[r²SCAN+rVV10] NiAu2Sb6 (space group P-31m): per-atom electron population of the occupied Ni(3d) states = 8.9, nickel 3d band centre (filled states only, Fermi level at zero) = -2.25 eV, per-atom electron population of the occupied Au(5d) states = 9.5, gold 5d band centre (filled states only, Fermi level at zero) = -5.51 eV, per-atom electron population of the occupied Sb(5s) states = 1.8, antimony 5s band centre (filled states only, Fermi level at zero) = -9.43 eV
[DFT-r2SCAN] Mg2RuH6 (space group Fm-3m): per-atom electron population of the occupied Ru(4d) states = 7.9, occupied Ru 4d band center relative to the valence band maximum = -1.28 eV, per-atom electron population of the occupied H(1s) states = 1.3, occupied H 1s band center relative to the valence band maximum = -3.17 eV
[DFT-r2SCAN] Ba2HCl2F (space group P4/nmm): per-atom electron population of the occupied Ba(5p) states = 6.0, occupied Ba 5p band center relative to the valence band maximum = -11.12 eV, per-atom electron population of the occupied H(1s) states = 1.7, occupied H 1s band center relative to the valence band maximum = -0.12 eV, per-atom electron population of the occupied Cl(3p) states = 5.8, occupied Cl 3p band center relative to the valence band maximum = -2.20 eV
[DFT-r2SCAN] MnNiPtIn (space group F-43m): per-atom electron population of the occupied In(5s) states = 1.2, indium 5s band centre (filled states only, Fermi level at zero) = -6.95 eV, per-atom electron population of the occupied In(5p) states = 2.6, indium 5p band centre (filled states only, Fermi level at zero) = -3.98 eV
[DFT-r2SCAN] edgarbaileyite (Hg6Si2O7): per-atom electron population of the occupied Hg(5d) states = 9.9, occupied Hg 5d band center relative to the valence band maximum = -5.66 eV, per-atom electron population of the occupied Si(3p) states = 0.9, occupied Si 3p band center relative to the valence band maximum = -4.80 eV, per-atom electron population of the occupied O(2p) states = 5.2, occupied O 2p band center relative to the valence band maximum = -3.22 eV
[r²SCAN+rVV10] C28H20Cl8N4O10 (space group P-1): per-atom electron population of the occupied C(2p) states = 2.6, occupied C 2p band center relative to the valence band maximum = -5.32 eV, per-atom electron population of the occupied H(1s) states = 0.7, occupied H 1s band center relative to the valence band maximum = -5.80 eV, per-atom electron population of the occupied O(2p) states = 4.4, occupied O 2p band center relative to the valence band maximum = -3.90 eV
[DFT-r2SCAN] LiCaLaS3 (space group Pnma): per-atom electron population of the occupied La(5d) states = 1.8, per-atom electron population of the occupied La(4f) states = 0.2, occupied La 4f band center relative to the valence band maximum = -1.23 eV, per-atom electron population of the occupied S(3p) states = 5.1, occupied S 3p band center relative to the valence band maximum = -1.70 eV
[r²SCAN+U] Ba3TiTa2O9 (space group P-1): per-atom electron population of the occupied Ba(5p) states = 5.9, barium 5p band centre (filled states only, Fermi level at zero) = -13.84 eV, per-atom electron population of the occupied Ti(3d) states = 2.4, titanium 3d band centre (filled states only, Fermi level at zero) = -2.38 eV, per-atom electron population of the occupied Ta(5d) states = 2.4, tantalum 5d band centre (filled states only, Fermi level at zero) = -6.64 eV
[DFT-r2SCAN] Ca2ZnAsP (space group Cmc21): per-atom electron population of the occupied Zn(3d) states = 10, occupied Zn 3d band center relative to the valence band maximum = -7.20 eV, per-atom electron population of the occupied As(4s) states = 1.8, occupied As 4s band center relative to the valence band maximum = -10.27 eV, per-atom electron population of the occupied As(4p) states = 4.9, occupied As 4p band center relative to the valence band maximum = -1.92 eV
[DFT-r2SCAN] ordered Ta0.5Nb0.5W (space group P4/mmm): per-atom electron population of the occupied Ta(5d) states = 4.0, tantalum 5d band centre (filled states only, Fermi level at zero) = -2.14 eV, per-atom electron population of the occupied Nb(4d) states = 4.3, niobium 4d band centre (filled states only, Fermi level at zero) = -2.07 eV, per-atom electron population of the occupied W(5d) states = 5.0, tungsten 5d band centre (filled states only, Fermi level at zero) = -1.99 eV
[DFT-r2SCAN] Nb6PtC4 (space group Cmcm): per-atom electron population of the occupied Nb(4d) states = 4.0, niobium 4d band centre (filled states only, Fermi level at zero) = -3.68 eV, per-atom electron population of the occupied Pt(5d) states = 8.8, platinum 5d band centre (filled states only, Fermi level at zero) = -4.29 eV, per-atom electron population of the occupied C(2p) states = 3.2, carbon 2p band centre (filled states only, Fermi level at zero) = -4.50 eV
[DFT-r2SCAN] CeLu3Ru3 (space group R3m): per-atom electron population of the occupied Lu(4f) states = 14, lutetium 4f band centre (filled states only, Fermi level at zero) = -4.53 eV, per-atom electron population of the occupied Ru(4d) states = 7.4, ruthenium 4d band centre (filled states only, Fermi level at zero) = -2.21 eV
[DFT-r2SCAN] Zr4MnZn3 (space group P4/mmm): per-atom electron population of the occupied Zr(4d) states = 3.4, zirconium 4d band centre (filled states only, Fermi level at zero) = -1.85 eV, per-atom electron population of the occupied Mn(3d) states = 5.6, manganese 3d band centre (filled states only, Fermi level at zero) = -2.61 eV, per-atom electron population of the occupied Zn(3d) states = 9.9, zinc 3d band centre (filled states only, Fermi level at zero) = -7.35 eV
[DFT-r2SCAN] half-Heusler TiCoSb: per-atom electron population of the occupied Sb(5p) states = 3.8, occupied Sb 5p band center relative to the valence band maximum = -3.42 eV
[DFT-r2SCAN] LaNiRhGa (space group R3m): per-atom electron population of the occupied La(5d) states = 2.1, lanthanum 5d band centre (filled states only, Fermi level at zero) = -2.45 eV, per-atom electron population of the occupied La(4f) states = 0.2, lanthanum 4f band centre (filled states only, Fermi level at zero) = -1.85 eV, per-atom electron population of the occupied Ni(3d) states = 8.9, nickel 3d band centre (filled states only, Fermi level at zero) = -1.75 eV
[DFT-r2SCAN] CoNiCuAl (space group F-43m): per-atom electron population of the occupied Co(3d) states = 7.9, cobalt 3d band centre (filled states only, Fermi level at zero) = -2.28 eV, per-atom electron population of the occupied Ni(3d) states = 9.0, nickel 3d band centre (filled states only, Fermi level at zero) = -1.98 eV, per-atom electron population of the occupied Cu(3d) states = 9.7, copper 3d band centre (filled states only, Fermi level at zero) = -3.22 eV
[DFT-r2SCAN] La3ZnAl3Ge2 (space group P-62m): per-atom electron population of the occupied Al(3p) states = 2.1, aluminum 3p band centre (filled states only, Fermi level at zero) = -2.85 eV, per-atom electron population of the occupied Ge(4s) states = 1.3, germanium 4s band centre (filled states only, Fermi level at zero) = -8.29 eV, per-atom electron population of the occupied Ge(4p) states = 2.8, germanium 4p band centre (filled states only, Fermi level at zero) = -2.22 eV
[DFT-r2SCAN] RhIn3 (space group P42/mnm): per-atom electron population of the occupied Rh(4d) states = 8.5, rhodium 4d band centre (filled states only, Fermi level at zero) = -3.00 eV, per-atom electron population of the occupied In(5s) states = 1.1, indium 5s band centre (filled states only, Fermi level at zero) = -5.95 eV, per-atom electron population of the occupied In(5p) states = 1.9, indium 5p band centre (filled states only, Fermi level at zero) = -3.69 eV
[r²SCAN+rVV10] Na2LaAcS4 (space group P2/m): per-atom electron population of the occupied La(5d) states = 1.7, per-atom electron population of the occupied La(4f) states = 0.2, occupied La 4f band center relative to the valence band maximum = -0.64 eV, per-atom electron population of the occupied Ac(6d) states = 1.8, per-atom electron population of the occupied Ac(5f) states = 0.5, occupied Ac 5f band center relative to the valence band maximum = -1.83 eV
[DFT-r2SCAN] FeV2Te4 (space group C2/m): per-atom electron population of the occupied Te(5p) states = 4.5, tellurium 5p band centre (filled states only, Fermi level at zero) = -3.37 eV
[DFT-r2SCAN] RuPd2Pt2 (space group R-3m): per-atom electron population of the occupied Ru(4d) states = 7.1, ruthenium 4d band centre (filled states only, Fermi level at zero) = -3.10 eV, per-atom electron population of the occupied Pd(4d) states = 9.3, palladium 4d band centre (filled states only, Fermi level at zero) = -2.59 eV, per-atom electron population of the occupied Pt(5d) states = 8.8, platinum 5d band centre (filled states only, Fermi level at zero) = -3.85 eV
[DFT-r2SCAN] β-Tm2Si2O7: per-atom electron population of the occupied Tm(5d) states = 1.1, occupied Tm 5d band center relative to the valence band maximum = -2.78 eV, per-atom electron population of the occupied Si(3p) states = 0.9, occupied Si 3p band center relative to the valence band maximum = -3.94 eV, per-atom electron population of the occupied O(2p) states = 5.1, occupied O 2p band center relative to the valence band maximum = -2.23 eV
[DFT-r2SCAN] Ca2Au6Ge3 (space group P-62m): per-atom electron population of the occupied Au(5d) states = 9.7, gold 5d band centre (filled states only, Fermi level at zero) = -4.95 eV, per-atom electron population of the occupied Ge(4s) states = 1.6, germanium 4s band centre (filled states only, Fermi level at zero) = -9.12 eV, per-atom electron population of the occupied Ge(4p) states = 3.4, germanium 4p band centre (filled states only, Fermi level at zero) = -3.68 eV
[r²SCAN+U] Ca3CoRhO6 (space group C2/c): per-atom electron population of the occupied Co(3d) states = 7.2, occupied Co 3d band center relative to the valence band maximum = -3.71 eV, per-atom electron population of the occupied Rh(4d) states = 7.0, occupied Rh 4d band center relative to the valence band maximum = -3.57 eV, per-atom electron population of the occupied O(2p) states = 5.2, occupied O 2p band center relative to the valence band maximum = -3.18 eV